compound & symmetry & case & theory & remark & result \\
\hline
intermetallic Y$_{6}$Rh$_{5}$Cu & Cmmm, orthorhombic & - & PBEsol & - & E$_{f}$ -0.7 eV atom⁻¹ \\
Cd$_{3}$PI$_{3}$ & Pm, monoclinic & Ag substituting for Cd (site 2 of 3), 1 in every 12 substituted & HSE06 & - & theoretical maximum bandgap in the neighbourhood of the Fermi energy 1.301 eV; theoretical electronic gap between occupied and empty levels 0.850 eV; total spin magnetic moment of the cell 1 μB; largest atomic spin magnetic moment 0.411 μB \\
Y$_{2}$Ge$_{3}$N$_{4}$O$_{3}$ & P-42$_{1}$m, tetragonal & (100) facet, film thickness 7.8 Å & HSE06 & - & γ$_{surf}$ 2.0 J/m² \\
Sc2AgSi2 & P4/mbm & Er substituting for Sc, 1 in 12 & PBEsol & - & substitution energy 0.3 eV \\
Sc$_{5}$PSe$_{4}$ & I4/m, tetragonal & (100) facet, film thickness 8.5 Å & PBEsol & - & γ$_{surf}$ 0.9 J/m² \\
Co2Cu2Ag3Al & P4mm & - & r2SCAN & doubtful & net spin moment 0.2 μB per atom \\
Ti3IrCo2 & P-3m1 & - & PBEsol & - & lattice constant a 4.241 Å; lattice constant c 10.38 Å; density 9.317 g cm⁻³; mean nearest-neighbor separation 2.549 Å; shortest interatomic distance 2.508 Å \\
intermetallic Au$_{5}$Zn$_{4}$Al & P4/mmm, tetragonal & (110) facet, film thickness 4.5 Å & WC & - & D(E) averaged from about 0.2 eV below to about 0.2 eV above E$_{F}$ 0.311 states/eV per atom \\
CoCN$_{2}$ & P6$_{3}$/mmc, hexagonal & neutral C-site vacancy, pure-element reservoirs, 32-atom supercell & r2SCAN & - & formation energy E$_{f}$ 1.2 eV \\
intermetallic WRh$_{3}$ & P6$_{3}$/mmc, hexagonal & Pd substituting for Rh, 1 in every 18 substituted & r2SCAN+SOC & doubtful: it includes the strain energy of another functional's geometry & substitution energy 0.5 eV \\
RhSi3As2 & P1 & Pt substituting for Rh (site 2 of 2), 1 in 6 & r2SCAN & - & substitution energy 0.3 eV \\
rock-salt SrPo & - & - & v2-sregTM & - & theoretical band gap 1.7 eV \\